{"compound": "potassium metathioborate", "space_group": "R-3c", "system": "K-site Cs (CsK), 1 out of 6", "method": "PET-OMAD-S (machine-learned potential)", "substitution energy [eV]": -0.04}
{"compound": "BaCuBiTe3", "space_group": "P-1", "system": "Bi-site Pb (PbBi), 1 out of 6", "method": "MACE-MPA-0 (machine-learned potential)", "substitution energy [eV]": -0.37}
{"compound": "InAl2As2Sb", "space_group": "I-4m2", "system": "As-site Ge (GeAs), 1 out of 10", "method": "OFR2", "remark": "doubtful: it includes the strain energy of another functional's geometry", "substitution energy [eV]": 1.41}
{"compound": "Ca5Ga3", "space_group": "Fmmm", "system": "Ca-site Sr (SrCa) (4-fold site), 1 out of 20", "method": "r2SCAN+SOC", "remark": "doubtful: it includes the strain energy of another functional's geometry", "substitution energy [eV]": 0.20}